Computed values

When a neutral Se-on-Pb antisite (site 1 of 4) in Pb8S4SeTe3 (P-1) (32-atom cell) is calculated with hybrid DFT (HSE06), the computed widest band gap in the vicinity of the Fermi level is 0.830 eV and the computed gap between the highest occupied and lowest unoccupied levels is 0.830 eV.

We ran DFT (LDA) on zinc replacing silicon (Zn_Si) in zinc-blende Si0.5Ge0.5 (1/27 substitution) (remark: doubtful: the moment doesn't fit the electron count, so bands are partly filled on this k-mesh) and found that its net μ_spin per cell is 0.750 Bohr magnetons and its largest local spin magnetic moment μ_spin is 0.085 Bohr magnetons.

We ran DFT (PBEsol) on copper replacing silver (Cu_Ag) (next to 12 Ag) in Ag2Al (P4/nmm) (1/16 substitution) (remark: doubtful) and found that its density of states within about 0.4 eV of the Fermi energy is 0.354 states/eV per atom.

When Mn4NbZr(10-10) surface (P-3m1) (slab thickness = 12.5 Å) is calculated with DFT (PBEsol) (remark: doubtful), the vacuum work function is 3.9 eV.

When antimony replacing zirconium (Sb_Zr) in zircon-type O4SiZr (1/8 substitution) is calculated with HSE12s, the computed gap between the highest occupied and lowest unoccupied levels is 1.302 eV, the net μ_spin per cell is 1 Bohr magnetons and the largest local spin magnetic moment μ_spin is 0.295 Bohr magnetons.

When CoHf5Zn4(110) surface (P4/mmm) (slab thickness = 9.1 Å) is calculated with DFT (r2SCAN), the average distance from each atom to its closest neighbor is 2.747 Å, the slab thickness between the outermost nuclei is 7.092 Å and the min. internuclear distance is 2.488 Å.

When the neutral barium self-interstitial (Ba_i) in BaGd2O4 (Fd-3m) (relative to the pure elements, supercell of 28 atoms) is calculated with DFT (r2SCAN) (remark: doubtful: a label or description may not fit the structure that was computed), the defect formation energy is 2.7 eV.

We ran hybrid DFT (HSE06) on GaO4Ta (I4_1md) and found that its a-axis length is 6.559 Å, its unit-cell parameter c is 6.046 Å, its ρ is 8.035 g/cm3, its average distance from each atom to its closest neighbor is 1.949 Å and its min. internuclear distance is 1.922 Å.

When a (001) film of Au2Ge2Sr3 (approximately 14 Å thick, indexed in the ordered unit cell, with Ba on the outermost Sr sites) is calculated with OFR2, the density of states within about 0.2 eV of the Fermi energy is 0.881 states/eV per atom.

When a neutral gold antisite on the tin site (Au_Sn) (site 3 of 4) in Au7CuSn8 (P-3m1) (cell size N_atoms = 48) is calculated with SG4, the density of states within about 0.4 eV of the Fermi energy is 0.347 states/eV per atom.

When BGaMo2 (P6_3/mmc) is calculated with PET-MAD-S 1.6 (machine-learned potential), the C44 is 157.2 GPa, the Hill-averaged Poisson ratio is 0.300, the longitudinal wave velocity of the polycrystalline aggregate is 5.860 km s⁻¹, the speed of sound (shear waves, polycrystal) is 3.130 km s⁻¹ and the Debye temperature derived from elastic moduli is 436.6 K.

When neutral interstitial oxygen (O_i) in CuInMn2Se4 (I-42m) (cell size N_atoms = 32) is calculated with DFT (PBEsol), the computed gap between the highest occupied and lowest unoccupied levels is 0.000 eV.

When the (11-20) surface of CoPdNi3 (R3m) (6.3 Å film) is calculated with DFT (LDA), the magnetic moment per atom is 0.8 μB/atom.

We ran DFT (r2SCAN) on the (11-20) surface of ScCo2ZnGe2 (P-3m1) (4.0 Å film) and found that its density of states within about 0.2 eV of the Fermi energy is 0.754 states/eV per atom.

We ran hybrid DFT (HSE06) on AgBaCuO2 (C2/c) and found that its computed energy band gap is 3.2 eV.

When Sc3Cu4Si4 (C2/m) is calculated with DFT (r2SCAN), the a-axis length is 7.507 Å, the unit cell dimension b is 13.03 Å and the unit-cell parameter c is 3.941 Å.

When Bi substituting for S (site 2 of 3) in La3CuGeS7 (P63) (1 in 14) is calculated with r2SCAN+D3(BJ)-ATM, the substitution energy E_sub is 4.5 eV.

We ran DFT (LDA) on Ge7SbSi16 (P-3m1) (two solute atoms far from each other) (remark: doubtful: it includes the strain energy of another functional's geometry) and found that its E_int of the pair (< 0 for attraction) is 0.164 eV.

We ran HSEsol on ordered In0.5Al1.5BAs3 (P1) and found that its computed widest band gap in the vicinity of the Fermi level is 0.648 eV and its computed gap between the highest occupied and lowest unoccupied levels is 0.648 eV.

When In5Ga3Te2Se6 (Cm) is calculated with rVV10, the E_form is -0.4 eV/atom.

We ran PBEsol+D3(BJ) on the neutral arsenic vacancy (V_As) (site 4 of 5) in ordered In0.125Al0.875P0.125As0.875 (Cm) (relative to the pure elements, supercell of 32 atoms) (remark: doubtful: it includes the strain energy of another functional's geometry) and found that its defect formation energy is 4.0 eV.

We ran DFT (PBEsol) on IrMo3Ta4 (Pmmm) (remark: doubtful: the average over energy may be far from the value at the Fermi level itself, and can even change the other way) and found that its density of states within about 0.4 eV of the Fermi energy is 0.545 states/eV per atom.

When a neutral silicon antisite on the germanium site (Si_Ge) in GeNiPt5Si2 (C2) (relative to the pure elements, supercell of 36 atoms) is calculated with DFT (PBEsol), the defect formation energy is -0.9 eV.

When Au3Bi2In2(001) surface (C2/m) (slab thickness = 11.5 Å) is calculated with optB88-vdW, the vacuum work function is 4.0 eV.

When the neutral phosphorus vacancy (V_P) in ordered In0.75Ga0.25P0.5As0.5 (Fmm2) (relative to the pure elements, supercell of 32 atoms) is calculated with hybrid DFT (HSE06) (remark: doubtful: it includes the strain energy of another functional's geometry), the defect formation energy is 2.9 eV.

When AgCl6CsSn (P312) is calculated with DFT (LDA) (remark: doubtful: it includes the strain energy of another functional's geometry), the E_form is -1.3 eV/atom.

When CNb2Sb(11-20) surface (R-3m) (slab thickness = 9.8 Å) is calculated with DFT (r2SCAN), the vacuum work function is 4.0 eV.

When lead replacing gallium (Pb_Ga) in Co7Ga (Fm-3m) (1/4 substitution) is calculated with DFT (r2SCAN), the substitution energy E_sub is 2.7 eV.

We ran HISS on BiO8SbSc2(010) surface (Cmmm) (slab thickness = 6.9 Å) and found that its conduction band minimum below the vacuum level is 5.9 eV.

When a sheet of NbS7SeW3 (Cm) (1L nanosheet) is calculated with rev-vdW-DF2 (remark: doubtful), the vacuum work function is 5.9 eV.

We ran HSE06+D3(BJ) on Hf4PtS10 (C2/m) and found that its computed minimum direct band gap is 2.025 eV.

We ran MGGAC on InNb2Rh2Sb (I-42d) (remark: doubtful) and found that its electron band mass is 0.25 m0.